Calculated properties

When chalcopyrite ZnSiAs2 is calculated with G0W0 with spin-orbit coupling, the theoretical band gap Eg is 1.85 eV. In the lab, ZnSiAs2 (I-42d) shows a band gap of 1.74 eV (chalcopyrite, 298 K, pseudodirect).